alpha-Al2O3 (R-3c), Si replacing Al adjacent to Hf replacing Al (SiAl–HfAl), defect charge -1, electron spin 1/2, point symmetry ~C3 | hybrid DFT (HSE06) (remark: this charge is never the stable one) | summed spin population Σρ(Al): 0.04 electrons | summed spin population Σρ(Hf): 0.04 electrons | summed spin population Σρ(O): 0.43 electrons | summed spin population Σρ(Si): 0.48 electrons
wurtzite AlN (P6_3mc), Pt replacing Al (PtAl), q = +2, S = 1/2, approximate Cs symmetry | r²SCAN on HSE06 geometries | summed spin population Σρ(Al): 0.05 electrons | summed spin population Σρ(N): 0.55 electrons | summed spin population Σρ(Pt): 0.40 electrons